DFT (r2SCAN) predicts that MnNiRhGe in I-4m2 has a mean Bader atomic volume of manganese of 10.1 Å^3, a mean Bader atomic volume of nickel of 11.7 Å^3, a mean Bader atomic volume of rhodium of 16.2 Å^3 and a mean Bader atomic volume of germanium of 13.7 Å^3.
DFT (r2SCAN) predicts that tetragonal Y3Cu in No. 123 has a mean Bader atomic volume of yttrium of 26.9 Å^3 and a mean Bader atomic volume of copper of 28.5 Å^3.
DFT (r2SCAN) gives Sc2FeSn6 in Cmmm a mean Bader atomic volume of scandium of 13.2 Å^3, a mean Bader atomic volume of iron of 14.7 Å^3 and a mean Bader atomic volume of tin of 27.6 Å^3.
DFT (r2SCAN) predicts that tetragonal Sr2Ag3InGa4 in No. 115 has a mean Bader atomic volume of strontium of 19.8 Å^3, a mean Bader atomic volume of silver of 24.6 Å^3, a mean Bader atomic volume of indium of 24.7 Å^3 and a mean Bader atomic volume of gallium of 21.4 Å^3.
r2SCAN+rVV10 gives rhombohedral C12H18S6 in No. 148 a mean Bader atomic volume of carbon of 9.1 Å^3, a mean Bader atomic volume of hydrogen of 5.5 Å^3 and a mean Bader atomic volume of sulfur of 26.5 Å^3.
DFT (r2SCAN) predicts that Y4HfIn5 in P4/mmm has a mean Bader atomic volume of yttrium of 18.4 Å^3, a mean Bader atomic volume of hafnium of 20.1 Å^3 and a mean Bader atomic volume of indium of 32.2 Å^3.
DFT (r2SCAN) gives ThAg5 in F-43m a mean Bader atomic volume of thorium of 23.1 Å^3 and a mean Bader atomic volume of silver of 19.4 Å^3.
DFT (r2SCAN) predicts that Na2CoAgH6 in P-3m1 has a mean Bader atomic volume of sodium of 9.9 Å^3, a mean Bader atomic volume of cobalt of 10.8 Å^3, a mean Bader atomic volume of silver of 28.1 Å^3 and a mean Bader atomic volume of hydrogen of 8.9 Å^3.
DFT (r2SCAN) predicts that tetragonal Ag3Te in No. 139 has a mean Bader atomic volume of silver of 18.7 Å^3 and a mean Bader atomic volume of tellurium of 26.6 Å^3.
r2SCAN+U+rVV10 gives monoclinic Fe2PtCl8 in No. 12 a mean Bader atomic volume of iron of 10.9 Å^3, a mean Bader atomic volume of platinum of 21.8 Å^3 and a mean Bader atomic volume of chlorine of 30.0 Å^3.
DFT (r2SCAN) gives LiCaN in Pnma a mean Bader atomic volume of lithium of 3.3 Å^3, a mean Bader atomic volume of calcium of 14.3 Å^3 and a mean Bader atomic volume of nitrogen of 24.8 Å^3.
DFT (r2SCAN) gives MoPd2Au in R3m a mean Bader atomic volume of molybdenum of 14.1 Å^3, a mean Bader atomic volume of palladium of 15.6 Å^3 and a mean Bader atomic volume of gold of 17.5 Å^3.
DFT (r2SCAN) predicts that tetragonal Ru2HfAl in No. 123 has a mean Bader atomic volume of ruthenium of 21.0 Å^3, a mean Bader atomic volume of hafnium of 12.2 Å^3 and a mean Bader atomic volume of aluminum of 6.3 Å^3.
DFT (r2SCAN) gives monoclinic Co2Ni4Pt3 in No. 12 a mean Bader atomic volume of cobalt of 10.0 Å^3, a mean Bader atomic volume of nickel of 10.3 Å^3 and a mean Bader atomic volume of platinum of 16.6 Å^3.
DFT (r2SCAN) gives tetragonal Rh2PdSi2 in No. 127 a mean Bader atomic volume of rhodium of 15.6 Å^3, a mean Bader atomic volume of palladium of 15.7 Å^3 and a mean Bader atomic volume of silicon of 9.9 Å^3.
DFT (r2SCAN) gives tetragonal Y2TiNbGe2 in No. 115 a mean Bader atomic volume of yttrium of 17.2 Å^3, a mean Bader atomic volume of titanium of 12.7 Å^3, a mean Bader atomic volume of niobium of 20.5 Å^3 and a mean Bader atomic volume of germanium of 29.4 Å^3.
DFT (r2SCAN) gives hexagonal Cu7P12S9Br7 in No. 186 a mean Bader atomic volume of copper of 14.6 Å^3, a mean Bader atomic volume of phosphorus of 17.5 Å^3, a mean Bader atomic volume of sulfur of 28.2 Å^3 and a mean Bader atomic volume of bromine of 33.1 Å^3.
DFT (r2SCAN) gives orthorhombic V6FeRu in No. 65 a mean Bader atomic volume of vanadium of 11.3 Å^3, a mean Bader atomic volume of iron of 15.0 Å^3 and a mean Bader atomic volume of ruthenium of 19.3 Å^3.
r2SCAN+rVV10 predicts that triclinic Mg(CH2N5)2·4H2O in No. 2 has a mean Bader atomic volume of magnesium of 4.7 Å^3, a mean Bader atomic volume of carbon of 5.0 Å^3, a mean Bader atomic volume of oxygen of 18.0 Å^3, a mean Bader atomic volume of nitrogen of 13.2 Å^3 and a mean Bader atomic volume of hydrogen of 2.2 Å^3.
DFT (r2SCAN) gives BaAuAl2Si in I4mm a mean Bader atomic volume of barium of 24.7 Å^3, a mean Bader atomic volume of gold of 33.9 Å^3, a mean Bader atomic volume of aluminum of 10.7 Å^3 and a mean Bader atomic volume of silicon of 29.0 Å^3.
DFT (r2SCAN) predicts that monoclinic caesium dihydrogen phosphate in No. 14 has a mean Bader atomic volume of cesium of 36.4 Å^3, a mean Bader atomic volume of hydrogen of 1.2 Å^3, a mean Bader atomic volume of phosphorus of 2.9 Å^3 and a mean Bader atomic volume of oxygen of 18.5 Å^3.
r2SCAN+rVV10 predicts that orthorhombic Rb2AgBrCl3 in No. 38 has a mean Bader atomic volume of rubidium of 27.2 Å^3, a mean Bader atomic volume of silver of 22.9 Å^3, a mean Bader atomic volume of bromine of 39.2 Å^3 and a mean Bader atomic volume of chlorine of 33.1 Å^3.
DFT (r2SCAN) predicts that Ag3Au in Pmmm has a mean Bader atomic volume of silver of 16.6 Å^3 and a mean Bader atomic volume of gold of 19.5 Å^3.
r2SCAN+U predicts that orthorhombic MnAlF5 in No. 71 has a mean Bader atomic volume of manganese of 10.5 Å^3, a mean Bader atomic volume of aluminum of 3.0 Å^3 and a mean Bader atomic volume of fluorine of 14.4 Å^3.
r2SCAN+rVV10 predicts that monoclinic Ba2CeAg2Se5 in No. 12 has a mean Bader atomic volume of silver of 21.3 Å^3, a mean Bader atomic volume of barium of 27.4 Å^3, a mean Bader atomic volume of cerium of 19.7 Å^3 and a mean Bader atomic volume of selenium of 32.7 Å^3.
DFT (r2SCAN) predicts that monoclinic MnRh2Zn6 in No. 12 has a mean Bader atomic volume of manganese of 11.2 Å^3, a mean Bader atomic volume of rhodium of 17.6 Å^3 and a mean Bader atomic volume of zinc of 12.9 Å^3.
DFT (r2SCAN) predicts that MgMn2S4 in I41/amd has a mean Bader atomic volume of magnesium of 6.4 Å^3, a mean Bader atomic volume of manganese of 10.1 Å^3 and a mean Bader atomic volume of sulfur of 27.1 Å^3.
DFT (r2SCAN) gives SrY2Ga2 in P4/mbm a mean Bader atomic volume of yttrium of 21.3 Å^3, a mean Bader atomic volume of strontium of 22.6 Å^3 and a mean Bader atomic volume of gallium of 35.4 Å^3.
DFT (r2SCAN) predicts that triclinic Tl2(IO3)3 in No. 2 has a mean Bader atomic volume of thallium of 26.4 Å^3, a mean Bader atomic volume of iodine of 16.1 Å^3 and a mean Bader atomic volume of oxygen of 16.0 Å^3.
DFT (r2SCAN) gives MgZr3Pd12 in P4/mmm a mean Bader atomic volume of magnesium of 5.6 Å^3, a mean Bader atomic volume of zirconium of 12.4 Å^3 and a mean Bader atomic volume of palladium of 17.5 Å^3.
r2SCAN+U+rVV10 gives rhombohedral Fr3Co2Cl8 in No. 166 a mean Bader atomic volume of francium of 42.0 Å^3, a mean Bader atomic volume of cobalt of 12.0 Å^3 and a mean Bader atomic volume of chlorine of 34.4 Å^3.
DFT (r2SCAN) gives orthorhombic Ba3Au2Zn in No. 62 a mean Bader atomic volume of barium of 33.1 Å^3, a mean Bader atomic volume of gold of 41.8 Å^3 and a mean Bader atomic volume of zinc of 25.1 Å^3.